First-principles data

SevenNet-l3i5 (machine-learned potential) predicts that Ru3Pt2Ni (010) [#8] (6.8 Å thick) has a γ_surf of 2.19 J/m^2.
MS1 gives neutral antisite platinum on the yttrium sublattice in Mg3Y3PtPd2 [#157] (54-atom simulation cell, with respect to the elemental phases) (remark: doubtful: it includes the strain energy of another functional's geometry) an E_f of 1.37 eV.
r2SCAN+rVV10 predicts that Nb2MoNi [P4/mmm] has a volume per atom of 15.4 Å³/atom.
DFT (r2SCAN) predicts that the (10-10) surface of TaN [P-62m] (12.0 Å film) has an avg. NN distance r_NN of 2.084 Å, an extent of the slab's atomic coordinates along the surface normal of 10.19 Å and a shortest interatomic distance of 2.041 Å.
PBE0 predicts that a platinum-on-niobium substitution in Ba3SrNb2O9 [#164] (substituted fraction x = 1/4) has a computed widest band gap in the vicinity of the Fermi level of 3.349 eV, a computed energy separation between the highest filled and lowest empty states of 0.000 eV, a total spin moment per cell of 1 Bohr magnetons and a highest spin magnetic moment among all atomic sites of 0.414 Bohr magnetons.
MS0 predicts that a hafnium-on-zirconium substitution in ZrNi2Al5 [#139] (substituted fraction x = 1/5) has a DOS near E_F (about ±0.4 eV) of 0.305 states/eV per atom.
hybrid DFT (HSE06) gives CsClF6 (11-20) [#166] (5.7 Å thick) an electron affinity (EA) of 4.12 eV.
BEEF-vdW predicts that Cs6KNaS4 [#121] has a conduction-band effective mass of 0.36 m0.
OFR2 predicts that an aluminum-on-cobalt substitution in FeCo2F6 [#162] (substituted fraction x = 1/6) has a total spin moment per cell of 1.793 Bohr magnetons and a highest spin magnetic moment among all atomic sites of 3.615 Bohr magnetons.
DFT-PBEsol predicts that the (110) surface of chalcopyrite GaAlAs2 [I-42d] (14.0 Å film) has an electron affinity (EA) of 4.42 eV.
PET-OMat-S (machine-learned potential) gives a copper-on-zinc substitution (site 1 of 2) in β-ZnP2 [#14] (substituted fraction x = 1/8) a substitution energy of 0.35 eV.
EAM (force field) predicts that Ni5Pd3Au6Al2 [C2] has a bulk elastic modulus of 144 GPa.
Experimentally, undoped Al2SiO5 (kyanite, P-1) has a band gap of 9.4 eV (300 K, normal-incidence specular reflectance). RS-DDH gives an iridium-on-aluminum substitution (site 1 of 4) in kyanite (Al2SiO5) (substituted fraction x = 1/8) a computed widest band gap in the vicinity of the Fermi level of 6.362 eV and a computed energy separation between the highest filled and lowest empty states of 6.362 eV.
r2SCAN+D3(BJ) predicts that In6TeS3Se2 [#8] has an average spacing between adjacent layers of 8.449 Å.
DFT (r2SCAN) predicts that Sb substituting for Te (site 2 of 2) in BaSrTe2 [R3m] (1 in 14) has a substitution energy of 2.72 eV.
DFT (r2SCAN) gives neutral antisite ruthenium on the bismuth sublattice in Sc6RuBi2 [#189] (27-atom simulation cell) a mean outward NN displacement Δr around the defect of -0.243 Å and a maximum host-atom displacement of 0.488 Å.